Calculated properties

Crystal, Space group, System, Theory, Remark, Result, lab value
hexagonal Mg2LaHgP3, P63/mmc, under uniaxial strain of +1.2% in the [11-20] direction, CHGNet 0.3.0 (machine-learned potential), without LO-TO splitting, highest optical phonon frequency at Γ 302 1/cm, -
orthorhombic FeTaO4 (iron orthotantalate), F222, -, DFT-HSE06, -, largest atomic spin magnetic moment 4.130 μ_B, "FeTaO4 (P42/mnm): ordered moment 2.96 μB (for Fe, 77 K)"
tetragonal CdZnGeSe4, I-4, "[100] axis strained by +2.4%, remaining dimensions unchanged", optB88-vdW, -, calculated E_g^dir 0.778 eV, -
monoclinic Fr2CsK3I6, C2/m, -, DFT-HSE06, -, calculated E_g^dir 4.656 eV, -
monoclinic KRb3Ge2As4, Cm, -, DFT-PBEsol, -, aggregate compressional wave velocity V_P 2.909 km/s; polycrystalline transverse sound velocity 1.543 km/s; θ_D from elastic constants 161.3 K, -
tetragonal Ag2CdTiTe4, I-42m, -, DFT-PBEsol, -, modulus of rigidity (Hill average) 8.47 GPa; isotropic Young's modulus in the Voigt–Reuss–Hill (VRH) scheme 23.99 GPa; elastic tensor component C11 57.03 GPa; elastic tensor component C12 45.14 GPa; elastic tensor component C13 42.70 GPa, -
rhombohedral Sc3Bi2, R-3m, -, OFR2, -, DOS within ~0.2 eV of E_F 1.058 states/eV per atom, -
orthorhombic ScAlN2, Cmmm, -, optPBE-vdW, -, atomic volume 13.1 A^3/atom, -
rhombohedral SrC6, R-3m, -, DFT-HSE06, -, calculated E_g 0.00 eV, "SrC6 (P63/mmc): band gap 0 eV (a metal, no gap)"
tetragonal SrAgO2, P4/mmm, under uniaxial strain of -0.8% in the [001] direction, SevenNet-l3i5 (machine-learned potential), -, atomic volume 15.4 A^3/atom, -
trigonal Ge3Si, P3m1, "(0001) biaxial strain, ε = -1%", DFT-PBEsol, doubtful: the gap is so narrow that the bands may be crossed or inverted, calculated E_g^dir 0.108 eV, -
trigonal Hf2TiS3Se3, P3m1, -, optPBE-vdW, -, atomic volume 23.7 A^3/atom, -
trigonal CoIr2Si6, P-3m1, -, SCAN, -, atomic volume 14.2 A^3/atom, -
Au2Al, C2/m, -, DFT-r2SCAN, -, atomic volume 17.1 A^3/atom, -
orthorhombic BeHgZnTe3, Imm2, -, DFT-PBEsol, -, electron effective mass m* 0.08 m₀, -
hexagonal TaNi5, P-62m, "[0001] axis strained by -4.5%, remaining dimensions unchanged", EAM (force field), without LO-TO splitting, highest optical phonon frequency at Γ 350 1/cm, -
trigonal CdHg3Zn2Se6, P3m1, -, PET-MAD-S 1.6 (machine-learned potential), -, minimum optical phonon frequency ω_min at the Γ point (imaginary modes negative) 18.01 1/cm; lattice thermal conductivity (κ_xx + κ_yy + κ_zz)/3 at 300 K 0.710 W/(m K); lattice thermal conductivity perpendicular to the c axis at 300 K 0.852 W/(m K); c-axis component of the lattice thermal conductivity tensor at 300 K 0.427 W/(m K); isotropic average of the lattice thermal conductivity tensor at 300 K in the absence of isotopic disorder 0.716 W/(m K), -
Cd2HgZnSe4, Cm, -1.6% biaxial strain in the (001) plane, DFT-PBEsol, without LO-TO splitting, highest optical phonon frequency at Γ 214 1/cm, -
Ti6SnTe2, P-62m, -, PET-OMat-S (machine-learned potential), -, elastic tensor component C44 40.65 GPa; Poisson's ratio (Voigt–Reuss–Hill average) 0.364; aggregate compressional wave velocity V_P 4.887 km/s; polycrystalline transverse sound velocity 2.259 km/s; θ_D from elastic constants 283.8 K, -
rhombohedral In3Al2P2As3, R3m, -, DFT-r2SCAN, -, calculated E_g 1.10 eV, -
monoclinic Ga3AlP3As, Cm, -, DFT (LDA), -, calculated E_g 1.32 eV, -
BaCu2GeS3Se, P1, +2% biaxial strain in the (100) plane, DFT-PBEsol, -, calculated E_g 0.88 eV, -
monoclinic Rb3Cr3SeS5, Cm, -, DFT-HSE06, -, net magnetic moment μ 0.75 μB/atom, -
hexagonal Sc3PtGa5, P-62m, -, WC, -, DOS within ~0.2 eV of E_F 0.258 states/eV per atom, -
NaAg4Br5, I4/mmm, +1.6% biaxial strain in the (001) plane, vdW-DF-C09, -, "strain energy E_s 3.151 meV/atom; average in-plane normal stress (+ tensile, − compressive) 1.305 GPa", -
Hf2Mn3Ir, R-3m, -1% biaxial strain in the (11-20) plane, DFT-HSE06, not the ground state, net magnetic moment μ 1.38 μB/atom, -
tetragonal Hf2NiAu, P4mm, -, r2SCAN-L, -, DOS within ~0.2 eV of E_F 0.593 states/eV per atom; mean magnitude of the group velocity on the Fermi surface 3.983 10⁵ m/s, -
orthorhombic Ga6AlAsSb6, Imm2, -, PET-OMAD-S (machine-learned potential), -, θ_D from elastic constants 249.7 K, -
Mg2Cd3Te5, I-4m2, +1.6% uniaxial strain along [100], DFT-r2SCAN, -, ε(0) 9.2, -
orthorhombic BaIBr (barium bromide iodide), Pnma, -, r2SCAN+D3(BJ), doubtful: it includes the strain energy of another functional's geometry, E_form -2.60 eV/atom, -
ScNi4Ga, F-43m, -, DFT-HSE06, -, calculated E_g 0.00 eV, -
trigonal GaB2NSb2, P3m1, -, DFT-PBEsol, -, elastic tensor component C33 246.3 GPa; elastic tensor component C44 56.79 GPa; Poisson's ratio (Voigt–Reuss–Hill average) 0.231; aggregate compressional wave velocity V_P 5.689 km/s; polycrystalline transverse sound velocity 3.364 km/s; θ_D from elastic constants 439.9 K, -